Calculated properties

* Ru(0001) surface with a 1/4 ML p(2×2) oxygen adlayer in hcp hollow sites, Cl atom (bonded to Si; one of 3 alike) of intact adsorbed SiCl4, coverage 0.99 per nm²: r²SCAN ΔSCF on r²SCAN+rVV10 geometries (remark: its lab check passed, but had no case like this; at best metastable, as a reacted form is lower) core-level Cl 2p3/2 binding energy (from the Fermi level, calibrated to one measured line) 200.45 eV
* pristine Mo(110), Cl atom (bonded to Ta) of intact adsorbed TaCl5, coverage 0.89 per nm²: r²SCAN ΔSCF on r²SCAN+rVV10 geometries (remark: its lab check passed, but had no case like this; at best metastable, as a reacted form is lower; a charge-transfer final state, so the main line may lie higher) core-level Cl 2p3/2 binding energy (from the Fermi level, calibrated to one measured line) 197.43 eV
* (111)-oriented CoSi$_{2}$ with a bare surface ending in the atomic planes Si, Co, Si, Cl atom (bonded to Ta, and to Si of the surface; one of 2 alike) of intact adsorbed TaCl5, coverage 0.91 per nm²: r²SCAN ΔSCF on r²SCAN+rVV10 geometries (remark: its lab check passed, but had no case like this; at best metastable, as a reacted form is lower) core-level Cl 2p3/2 binding energy (from the Fermi level, calibrated to one measured line) 198.94 eV
* pristine Ir(111), Cl atom (in Cl2Ga; bonded to Ga, and to Ir of the surface) of reacted GaCl3 (split into Cl2Ga (on Ir) and Cl (on Ir)), coverage 0.98 per nm²: PBEsol ΔSCF on r²SCAN+rVV10 geometries (remark: its lab check passed, but had no case like this; other products may be lower) core-level Cl 2p3/2 binding energy (from the Fermi level, calibrated to one measured line) 198.06 eV
* β-Si$_{3}$N$_{4}$ (0001) facet functionalized with NH$_{2}$ at 6.0/nm² and NH at 6.0/nm², Cl atom (in Cl4Mo; bonded to Mo; one of 4 alike) of the adsorbed product of the step N-H* + MoCl5 → N-MoCl4* + HCl, coverage 0.67 per nm²: r²SCAN ΔSCF on r²SCAN+rVV10 geometries (remark: its lab check passed, but had no case like this; the product may have lower forms) core-level Cl 2p3/2 binding energy (from the vacuum level of the adsorbate-free surface, calibrated to one measured line) 201.73 eV
* Si(100)-(2×1), with one Cl on each dimer atom, surface Cl atom (bonded to Sn of the adsorbate; 0.3 Å below the adsorbate-free surface's top heavy atom) beside reacted Sn(NMe2)4 (split into C4H12Cl2N2Sn (with Cl2 from the slab, with no bond to the surface) and 2 × C2H6N (on Si)), coverage 0.85 per nm²: r²SCAN ΔSCF on r²SCAN+rVV10 geometries (remark: its lab check passed, but had no case like this; other products may be lower) core-level Cl 2p3/2 binding energy (from the vacuum level of the adsorbate-free surface, calibrated to one measured line) 203.96 eV
* clean (010)-oriented NiSi surface (Pnma convention, b shorter than a and c), Cl atom (bonded to Si of the surface) of reacted ClF3 (split into Cl (on Si) and 3 × F (on Si)), coverage 0.89 per nm²: r²SCAN ΔSCF on r²SCAN+rVV10 geometries (remark: its lab check passed, but had no case like this; the thin slab distorts; the surface is metastable, as it has a lower form; other products may be lower) core-level Cl 2p3/2 binding energy (from the Fermi level, calibrated to one measured line) 198.40 eV
* clean RuAl(110), Cl atom (bonded to Ta) of intact adsorbed TaCl5, coverage 1.00 per nm²: PBEsol ΔSCF on r²SCAN+rVV10 geometries (remark: its lab check passed, but had no case like this; at best metastable, as a reacted form is lower; a charge-transfer final state, so the main line may lie higher) core-level Cl 2p3/2 binding energy (from the Fermi level, calibrated to one measured line) 197.74 eV
* HfO$_{2}$(-111) (monoclinic, hydroxylated, 2.3 terminal OH nm⁻² + 2.3 bridging OH nm⁻²), Cl atom (in Cl3Si; bonded to Si, and to Hf of the surface; one of 2 alike) of the adsorbed product of the step O-H* + SiCl4 → O-SiCl3* + HCl, coverage 0.76 per nm²: r²SCAN ΔSCF on r²SCAN+rVV10 geometries (remark: its lab check passed, but had no case like this; the product may have lower forms) core-level Cl 2p3/2 binding energy (from the vacuum level of the adsorbate-free surface, calibrated to one measured line) 204.41 eV
* clean Ge(100)-p(2×2) surface with asymmetric dimers, Cl atom (bonded to Hf, and to Ge of the surface) of intact adsorbed HfCl4, coverage 0.78 per nm²: r²SCAN ΔSCF on r²SCAN+rVV10 geometries (remark: its lab check passed, but had no case like this) core-level Cl 2p3/2 binding energy (from the vacuum level of the adsorbate-free surface, calibrated to one measured line) 204.09 eV
* bare amorphous InGaZnO4, Cl atom (in Cl3Si; bonded to Si, and to Zn of the surface) of reacted SiCl4 (split into Cl3Si (on O and Zn) and Cl (on Ga)), coverage 0.86 per nm²: r²SCAN ΔSCF on r²SCAN+rVV10 geometries (remark: its lab check passed, but had no case like this; one small patch, and a learned potential made the glass; other products may be lower) core-level Cl 2p3/2 binding energy (from the vacuum level of the adsorbate-free surface, calibrated to one measured line) 206.35 eV
* pristine Cu(111), Cl atom (in ClSn; bonded to Sn, and to 2 Cu of the surface) of reacted SnCl4 (split into Cl2Sn (on Cu) and 2 × Cl (on Cu)), coverage 1.14 per nm²: r²SCAN ΔSCF on r²SCAN+rVV10 geometries (remark: its lab check passed, but had no case like this; other products may be lower) core-level Cl 2p3/2 binding energy (from the Fermi level, calibrated to one measured line) 198.28 eV
* clean AlN(10-10), Cl atom (bonded to Al) of intact adsorbed AlCl3, coverage 1.08 per nm²: PBEsol ΔSCF on r²SCAN+rVV10 geometries (remark: its lab check passed, but had no case like this; at best metastable, as a reacted form is lower) core-level Cl 2p3/2 binding energy (from the vacuum level of the adsorbate-free surface, calibrated to one measured line) 204.65 eV
* hydroxylated α-Al2O3(0001), with 15.3 bridging OH per nm², Cl atom (in BCl2; bonded to B; accepting an H bond from O; one of 2 alike) of the adsorbed product of the step O-H* + BCl3 → O-BCl2* + HCl, coverage 0.73 per nm²: HSE06 ΔSCF on r²SCAN+rVV10 geometries (remark: its lab check passed, but had no case like this; the product may have lower forms) core-level Cl 2p3/2 binding energy (from the vacuum level of the adsorbate-free surface, calibrated to one measured line) 204.81 eV
* OH-terminated α-cristobalite SiO$_{2}$(101) bearing 4.9 single Si–OH groups per square nanometer, Cl atom (in Cl4Mo; bonded to Mo; accepting 2 H bonds from O; one of 2 alike) of the adsorbed product of the step O-H* + MoCl5 → O-MoCl4* + HCl, coverage 0.61 per nm²: PBEsol ΔSCF on r²SCAN+rVV10 geometries (remark: its lab check passed, but had no case like this; the product may have lower forms) core-level Cl 2p3/2 binding energy (from the vacuum level of the adsorbate-free surface, calibrated to one measured line) 204.86 eV
* TiN(111) slab capped by a complete O plane in place of the next N plane, with one O–H bond per three capping O atoms, Cl atom (bonded to Mo, and to Ti of the surface; Cl-Mo 2.37 Å, Cl-surface Ti 2.55 Å) of intact adsorbed MoOCl4, coverage 1.08 per nm²: r²SCAN ΔSCF on r²SCAN+rVV10 geometries (remark: its lab check passed, but had no case like this; an idealized termination; a bond of the surface opens) core-level Cl 2p3/2 binding energy (from the Fermi level, calibrated to one measured line) 198.94 eV
* gaseous tantalum pentachloride (TaCl5), Cl atom (bonded to Ta; Cl-Ta 2.27 Å; one of 3 alike), isolated molecule: r²SCAN ΔSCF on r²SCAN+rVV10 geometries (remark: its lab check passed, but lacked some of these elements) core-level Cl 2p3/2 binding energy (from the vacuum level, calibrated to one measured line) 206.25 eV, core-level Cl 2p3/2 binding-energy shift (relative to Cl bonded to H in gaseous HCl) -1.14 eV, initial-state part of the Cl 2p3/2 shift (relative to Cl bonded to H in gaseous HCl) 0.59 eV, final-state (screening) part of the Cl 2p3/2 shift (relative to Cl bonded to H in gaseous HCl) -1.73 eV
* pristine monoclinic ZrO$_{2}$(-111), Cl atom (in AlCl2; bonded to Al, and to Zr of the surface) of reacted AlCl3 (split into AlCl2 (on O and Zr) and Cl (on Zr)), coverage 0.75 per nm²: PBEsol ΔSCF on r²SCAN+rVV10 geometries (remark: its lab check passed, but had no case like this; other products may be lower) core-level Cl 2p3/2 binding energy (from the vacuum level of the adsorbate-free surface, calibrated to one measured line) 204.31 eV
* pristine Al(111), Cl atom (bonded to Al) of intact adsorbed AlCl3, coverage 0.91 per nm²: r²SCAN ΔSCF on r²SCAN+rVV10 geometries (remark: its lab check passed, but had no case like this; a charge-transfer final state, so the main line may lie higher) core-level Cl 2p3/2 binding energy (from the Fermi level, calibrated to one measured line) 198.99 eV